## Zn₂Cu₂NbTi₂ in C2/m
r²SCAN results
absolute value of the nuclear quadrupole coupling constant of niobium: 13.7 MHz
position of the highest-frequency peak in the niobium NQR spectrum: 2.12 MHz
V_zz at the Cu nucleus: 2.08 ×10²¹ V/m²
asymmetry parameter η of the Cu EFG tensor: 0.54
absolute value of the nuclear quadrupole coupling constant of copper: 11.1 MHz
position of the highest-frequency peak in the copper NQR spectrum: 5.79 MHz

## Cu₄YSrBaO₈ in Amm2
r²SCAN results
absolute value of the nuclear quadrupole coupling constant of strontium: 34.2 MHz
position of the highest-frequency peak in the strontium NQR spectrum: 5.52 MHz
V_zz at the Y nucleus: -2.45 ×10²¹ V/m²
asymmetry parameter η of the Y EFG tensor: 0.46

## Ca2MgNi3Ge4 in P-4m2
r²SCAN results
absolute value of the nuclear quadrupole coupling constant of magnesium: 0.232 MHz
position of the highest-frequency peak in the magnesium NQR spectrum: 0.069 MHz

## Ba2InGaO5 in Imma
r²SCAN results
absolute value of the nuclear quadrupole coupling constant of indium: 233 MHz
position of the highest-frequency peak in the indium NQR spectrum: 38.8 MHz
V_zz at the Ga nucleus: -8.40 ×10²¹ V/m²
asymmetry parameter η of the Ga EFG tensor: 0.09
absolute value of the nuclear quadrupole coupling constant of gallium: 34.7 MHz
position of the highest-frequency peak in the gallium NQR spectrum: 17.4 MHz

## NpRbSbO₆ in Imma
r2SCAN+U results
absolute value of the nuclear quadrupole coupling constant of antimony: 75.6 MHz
position of the highest-frequency peak in the antimony NQR spectrum: 22.7 MHz

## AlTiPt₂ in Pmmn
r²SCAN results
absolute value of the nuclear quadrupole coupling constant of aluminum: 2.43 MHz
position of the highest-frequency peak in the aluminum NQR spectrum: 0.699 MHz

## Ta2Cr3Mn in R-3m
r²SCAN results
absolute value of the nuclear quadrupole coupling constant of chromium: 4.90 MHz
position of the highest-frequency peak in the chromium NQR spectrum: 2.69 MHz
V_zz at the Mn nucleus: -1.67 ×10²¹ V/m²
asymmetry parameter η of the Mn EFG tensor: 0.47
absolute value of the nuclear quadrupole coupling constant of manganese: 13.3 MHz
position of the highest-frequency peak in the manganese NQR spectrum: 3.84 MHz

## AlCuRu₂Sc₄ in R-3m
r²SCAN results
absolute value of the nuclear quadrupole coupling constant of aluminum: 0.752 MHz
position of the highest-frequency peak in the aluminum NQR spectrum: 0.226 MHz

## CsCaHgBr5 in C2/c
r2SCAN+rVV10 results
absolute value of the nuclear quadrupole coupling constant of calcium: 2.36 MHz
position of the highest-frequency peak in the calcium NQR spectrum: 0.500 MHz

## Cr₂MgO₄ in Cmcm
r2SCAN+U results
absolute value of the nuclear quadrupole coupling constant of chromium: 13.0 MHz
position of the highest-frequency peak in the chromium NQR spectrum: 6.48 MHz

## RbLiSeO₃·2H₂O in P1
r²SCAN results
absolute value of the nuclear quadrupole coupling constant of lithium: 0.077 MHz
position of the highest-frequency peak in the lithium NQR spectrum: 0.041 MHz
V_zz at the Se nucleus: -34.2 ×10²¹ V/m²
asymmetry parameter η of the Se EFG tensor: 0.02

## Zr₂HfP in Cmcm
r²SCAN results
absolute value of the nuclear quadrupole coupling constant of zirconium: 6.67 MHz
position of the highest-frequency peak in the zirconium NQR spectrum: 1.99 MHz
V_zz at the P nucleus: 2.24 ×10²¹ V/m²
asymmetry parameter η of the P EFG tensor: 0.61

## Ba2CuZn2P3 in P63/mmc
r²SCAN results
absolute value of the nuclear quadrupole coupling constant of copper: 69.7 MHz
position of the highest-frequency peak in the copper NQR spectrum: 34.9 MHz
V_zz at the Zn nucleus: 0.50 ×10²¹ V/m²
asymmetry parameter η of the Zn EFG tensor: 0.00
absolute value of the nuclear quadrupole coupling constant of zinc: 1.46 MHz
position of the highest-frequency peak in the zinc NQR spectrum: 0.439 MHz

## Dy₄BIBr₄ in C2/m
r2SCAN+rVV10 results
absolute value of the nuclear quadrupole coupling constant of iodine: 304 MHz
position of the highest-frequency peak in the iodine NQR spectrum: 83.7 MHz

## Rh₃NiB₂ in Ibam
r²SCAN results
absolute value of the nuclear quadrupole coupling constant of boron: 0.068 MHz
position of the highest-frequency peak in the boron NQR spectrum: 0.037 MHz

## ZnTi₅Sb₃ in P6₃/mcm
r²SCAN results
absolute value of the nuclear quadrupole coupling constant of antimony: 89.8 MHz
position of the highest-frequency peak in the antimony NQR spectrum: 25.0 MHz